Computed values

Compound, Space group, System, Method, Remark, Result
SnLiRbCl₆, P312, "biaxial ε∥ = +0.8%, (0001) plane", HSE06, -, lattice constant a 6.640 Å; lattice constant c 7.297 Å; density 2.526 g/cm³; mean distance to the nearest neighbour 2.565 Å; shortest distance from Sn to its first shell of neighbours 2.449 Å; longest distance from Sn to its first shell of neighbours 2.449 Å
Sn₂HfS₅Se, P3m1, -, HSE06+D3(BJ), -, calculated band gap 1.39 eV
In₄P₂AsSb, P3m1, -, RPA@r2SCAN, -, energy of formation -0.23 eV per atom
CuAl₂Mo, P4/mmm, -, WC, -, energy of formation -0.11 eV per atom
AlOs₃, Fm-3m, -, TM, -, volume 13.9 Å³ per atom
MoWSi₂C₄, P3m1, +2% axial strain in the [0001] direction, r²SCAN, -, mean transverse strain -0.521 %
InLaF₆, Fm-3m, -, PET-MAD-S 1.6 (machine-learned potential), without LO-TO splitting, top optical phonon 601 cm⁻¹
ZrHfGe₂O₈, Cm, -, HSE06, -, calculated smallest direct gap 5.846 eV
SnSiO₄, Cmmm, "+1.5% shear, axes [001] and [010]", PBEsol, without LO-TO splitting, top optical phonon 826 cm⁻¹
InK₂RbCl₄, P2/m, "biaxial ε∥ = +1.5%, (001) plane", r²SCAN, -, volume 33.1 Å³ per atom
Au2In3Sn, P-4m2, -, HISS, -, volume 23.8 Å³ per atom
Sr3Sc2Cu2O5Se2, I4/mmm, -, PBEsol, without LO-TO splitting, top optical phonon 738 cm⁻¹